Computed values

chalcopyrite BeSiAs2 in I-42d, As on Si's site by r2SCAN with HSE06 band edges -> (0/+) CTL above the VBM 1.06 eV, (0/+) CTL below the CBM 0.60 eV, (−/0) CTL above the VBM 1.51 eV, (−/0) CTL below the CBM 0.14 eV
Ca$_{2}$HfZrO$_{6}$ in P2$_{1}$/c, No. 14, $\mathrm{V_{Hf}}$ center by r2SCAN with HSE06 band edges -> (3+/4+) CTL above the VBM 0.33 eV, (3+/4+) CTL below the CBM 5.53 eV, (4−/0) CTL above the VBM 1.79 eV, (4−/0) CTL below the CBM 4.06 eV
zinc-blende AlP in F$\bar{4}$3m, No. 216, $\mathrm{Ti_{Al}}$ center by HSE06 -> (0/+) CTL above the VBM 1.03 eV, (0/+) CTL below the CBM 1.26 eV, (−/0) CTL above the VBM 2.14 eV, (−/0) CTL below the CBM 0.15 eV
m-ZrO$_{2}$, $\mathrm{Cl_{O}}$–$\mathrm{Hf_{Zr}}$ complex by r2SCAN (remark: Cl_O–Hf_Zr(+3) has rearranged away from the named sites; the host may rearrange around Cl_O–Hf_Zr(+3)) -> (+/3+) CTL above the VBM -0.18 eV
Bi2Se3 in C2/m, Se vacancy, site 4i at 0.43 0 0.14 by r2SCAN+rVV10 with HSE06 band edges (remark: further charges may be stable) -> (0/2+) CTL above the VBM 0.75 eV, (0/2+) CTL below the CBM 0.09 eV
YMgAlSe$_{4}$ in Imma, No. 74, $\mathrm{Si_{Al}}$ center by HSE06 -> (0/+) CTL above the VBM 1.37 eV, (0/+) CTL below the CBM 0.02 eV
kesterite Ag2ZnGeS4 in I-4, S vacancy by r2SCAN with HSE06 band edges -> (+/2+) CTL above the VBM 0.58 eV, (+/2+) CTL below the CBM 1.58 eV, (0/+) CTL above the VBM 0.65 eV, (0/+) CTL below the CBM 1.51 eV
baddeleyite-type HfO$_{2}$, $\mathrm{N_{O}}$–$\mathrm{V_{O}}$ complex by r2SCAN (remark: N_O–v_O(+6) may not be converged; the host may rearrange around N_O–v_O(+5)) -> (5+/6+) CTL above the VBM 0.26 eV
WMoS$_{4}$ in Cmm2, No. 35, $\mathrm{V_{S}}$ center, 4e (0, 0.12, 0.33) by r2SCAN+rVV10 with HSE06 band edges -> (−/0) CTL above the VBM 0.91 eV, (−/0) CTL below the CBM 0.63 eV
RuPS in P2$_{1}$/c, No. 14, $\mathrm{Br_{S}}$ center by DD-RSH-CAM -> (0/+) CTL above the VBM 0.47 eV, (0/+) CTL below the CBM 0.58 eV, (−/0) CTL above the VBM 0.79 eV, (−/0) CTL below the CBM 0.26 eV
AgGaSiS$_{4}$ in I$\bar{4}$, No. 82, $\mathrm{H_{i}}$ center by HSE06 -> (−/+) CTL above the VBM 2.27 eV, (−/+) CTL below the CBM 1.28 eV
rhombohedral Bi$_{2}$Te$_{3}$ in R$\bar{3}$m, No. 166, $\mathrm{V_{Te}}$ center, Wyckoff 6c, x = 0, y = 0, z = 0.21 by HSE06 (remark: further charges may be stable) -> (0/2+) CTL above the VBM 0.61 eV, (0/2+) CTL below the CBM 0.26 eV
P$_{4}$ON$_{6}$ in Pnnm, No. 58, $\mathrm{O_{N}}$ center, Wyckoff site 8h, x = 0.18, y = 0.88, z = 0.3 by r2SCAN with HSE06 band edges -> (−/+) CTL above the VBM 3.38 eV, (−/+) CTL below the CBM 2.64 eV
Lu$_{3}$Ga$_{5}$O$_{12}$ garnet, $\mathrm{Mg_{Lu}}$ center by r2SCAN with HSE06 band edges (remark: further charges may be stable) -> (−/0) CTL above the VBM 1.25 eV, (−/0) CTL below the CBM 3.96 eV
Ca$_{2}$NF in Fd$\bar{3}$m, No. 227, $\mathrm{V_{Ca}}$ center by r2SCAN with HSE06 band edges -> (2−/−) CTL above the VBM 1.55 eV, (2−/−) CTL below the CBM 1.45 eV
Mg$_{2}$BrCl$_{3}$ in R$\bar{3}$m, No. 166, $\mathrm{Cl_{i}}$ center by DD-RSH-CAM -> (0/+) CTL above the VBM 2.98 eV, (0/+) CTL below the CBM 5.44 eV, (−/0) CTL above the VBM 3.57 eV, (−/0) CTL below the CBM 4.85 eV
MgHg$_{3}$S$_{4}$ in P$\bar{4}$3m, No. 215, $\mathrm{Mn_{Mg}}$ center by r2SCAN+rVV10 with HSE06 band edges (remark: Its formation energy is below zero at every Fermi level, so either the crystal takes up this defect in bulk, or a competing phase that would limit it isn't listed) -> (+/2+) CTL above the VBM 0.09 eV, (+/2+) CTL below the CBM 1.28 eV, (0/+) CTL above the VBM 0.28 eV, (0/+) CTL below the CBM 1.08 eV
Bi$_{3}$InO$_{6}$ in R$\bar{3}$, No. 148, $\mathrm{V_{O}}$ center, 18f (0.06, 0.2, 0.39) by r2SCAN with HSE06 band edges (remark: further charges may be stable) -> (0/2+) CTL above the VBM 1.98 eV, (0/2+) CTL below the CBM 1.40 eV
Y2ZnO4 in C2/m, Li on Zn's site by HSE06 -> (−/+) CTL above the VBM 0.77 eV, (−/+) CTL below the CBM 3.86 eV
Zn$_{3}$BeTe$_{4}$ in P$\bar{4}$3m, No. 215, $\mathrm{Zn_{i}}$ center by HSE06 (remark: further charges may be stable) -> (+/2+) CTL above the VBM 1.17 eV, (+/2+) CTL below the CBM 1.61 eV, (0/+) CTL above the VBM 1.37 eV, (0/+) CTL below the CBM 1.41 eV, (2−/0) CTL above the VBM 2.67 eV, (2−/0) CTL below the CBM 0.11 eV
rutile SnO$_{2}$, $\mathrm{K_{Sn}}$ center by HSE06 (remark: further charges may be stable) -> (−/0) CTL above the VBM 1.05 eV, (−/0) CTL below the CBM 1.79 eV, (2−/−) CTL above the VBM 1.61 eV, (2−/−) CTL below the CBM 1.23 eV, (3−/2−) CTL above the VBM 1.76 eV, (3−/2−) CTL below the CBM 1.08 eV
La4SiO8 in Pnma, La vacancy, site 4c at 0.22 0.25 0.03 by HSE06 -> (0/+) CTL above the VBM 0.98 eV, (0/+) CTL below the CBM 4.72 eV
CaZrV$_{2}$O$_{8}$ in I$\bar{4}$m2, No. 119, $\mathrm{N_{O}}$ center, crystallographic site 8i, (x, y, z) = (0.2, 0, 0.66) by DD-RSH-CAM (remark: further charges may be stable) -> (−/0) CTL above the VBM 2.91 eV, (−/0) CTL below the CBM 2.44 eV
KTP-type KGeO(PO$_{4}$), vanadium-for-Ge substitution, Wyckoff site 4a, x = 0.13, y = 0.5, z = 0.56 by HSE06 -> (0/+) CTL above the VBM 1.74 eV, (0/+) CTL below the CBM 3.90 eV, (−/0) CTL above the VBM 3.46 eV, (−/0) CTL below the CBM 2.18 eV
LuTaO$_{4}$ in I4$_{1}$/a, No. 88, $\mathrm{Ta_{Lu}}$ center by r2SCAN with HSE06 band edges (remark: further charges may be stable) -> (+/2+) CTL above the VBM 4.43 eV, (+/2+) CTL below the CBM 1.58 eV, (0/+) CTL above the VBM 5.05 eV, (0/+) CTL below the CBM 0.96 eV
Cd$_{2}$AsCl$_{2}$ in P2$_{1}$/c, No. 14, $\mathrm{H_{i}}$ center by DD-RSH-CAM -> (−/+) CTL above the VBM 1.23 eV, (−/+) CTL below the CBM 1.19 eV
K$_{2}$LiAlH$_{6}$ in R$\bar{3}$m, No. 166, $\mathrm{V_{H}}$ center, Wyckoff site 18h, x = 0.14, y = 0.86, z = 0.46 by HSE06 -> (0/+) CTL above the VBM 2.56 eV, (0/+) CTL below the CBM 1.13 eV, (−/0) CTL above the VBM 3.62 eV, (−/0) CTL below the CBM 0.07 eV
diamond cubic Si in Fd-3m, Se on Si's site next to Zn on Si's site by r2SCAN (remark: at or just beyond a band edge in HSE06) -> (−/0) CTL above the VBM 0.90 eV
CaF2 in Fm-3m, Li on Ca's site by r2SCAN with HSE06 band edges -> (0/+) CTL above the VBM 0.50 eV, (0/+) CTL below the CBM 8.95 eV, (−/0) CTL above the VBM 1.48 eV, (−/0) CTL below the CBM 7.97 eV
InAlP$_{2}$ in I$\bar{4}$2d, No. 122, $\mathrm{P_{Al}}$ center by r2SCAN with HSE06 band edges -> (+/2+) CTL above the VBM 1.23 eV, (+/2+) CTL below the CBM 1.12 eV, (0/+) CTL above the VBM 1.39 eV, (0/+) CTL below the CBM 0.97 eV, (−/0) CTL above the VBM 2.19 eV, (−/0) CTL below the CBM 0.17 eV
Zn$_{2}$TeS in Cm, No. 8, $\mathrm{V_{Zn}}$ center, Wyckoff site 2a, x = 0.23, y = 0, z = 0.75 by HSE06 -> (2−/−) CTL above the VBM 0.63 eV, (2−/−) CTL below the CBM 1.47 eV
MgHgSe$_{2}$ in P$\bar{4}$m2, No. 115, $\mathrm{Li_{Mg}}$ center by r2SCAN+rVV10 with HSE06 band edges -> (−/+) CTL above the VBM 0.25 eV, (−/+) CTL below the CBM 1.26 eV